First-principles data

CaPb₄S₅ (I4/m) by PBEsol (remark: doubtful) → average ε∞ 13.37, directionally averaged long-wavelength refractive index 3.656
Sr2MgTeO6 (C2/m) by r²SCAN → average ε∞ 3.458, directionally averaged long-wavelength refractive index 1.860
Cd₄MgS₅ (R3m) by PBEsol (remark: doubtful) → average ε∞ 5.838, lattice thermal conductivity at room temperature, averaged over x, y and z 9.723 W/mK, 300 K lattice thermal conductivity (LTC) transverse to the c axis 10.97 W/mK, lattice thermal conductivity parallel to c (300 K) 7.223 W/mK, directionally averaged lattice thermal conductivity at room temperature without isotope scattering 10.06 W/mK, directionally averaged long-wavelength refractive index 2.416
K₂SrSnS₄ (I4̄2m), (001) plane strained biaxially by -3% by HLE16 → average ε∞ 3.776, directionally averaged long-wavelength refractive index 1.943, signed birefringence (nε − nω) 0.099
PbTiF6 (Fm-3m), +3% uniaxial strain along [001] by LDA → average ε∞ 2.483, directionally averaged long-wavelength refractive index 1.576
K₄BeAs₂ (R3̄m) by GAM (remark: doubtful) → average ε∞ 4.620, directionally averaged long-wavelength refractive index 2.149
Cs2Rb2I3Br (Cm) by r²SCAN → average ε∞ 2.604, directionally averaged long-wavelength refractive index 1.614
Mg₄SiGeO₈ (I4̄) by r²SCAN → average ε∞ 2.747, directionally averaged long-wavelength refractive index 1.657, signed birefringence (nε − nω) -0.008
Al₅PAs₂Sb₂ (Imm2) by PBEsol (remark: doubtful) → average ε∞ 10.50, directionally averaged long-wavelength refractive index 3.240
Ca4SeSF4 (C2/m) by r2SCAN+D3(BJ)-ATM → average ε∞ 3.288, directionally averaged long-wavelength refractive index 1.813
Na₂La₄Ta₂S₁₁O (P1), external pressure of 6 GPa by PBEsol (remark: doubtful) → average ε∞ 9.227, directionally averaged long-wavelength refractive index 3.038
Ag₄ICl₃ (Pm3̄m) by PBEsol → average ε∞ 6.024, directionally averaged long-wavelength refractive index 2.454, signed birefringence (nε − nω) 0.000